Simulation summary

Compound & Space group & Functional & Formation energy [eV per atom] \\
\hline
titanium tin carbide MAX phase & P6₃/mmc, No. 194 & PBE & -0.73 \\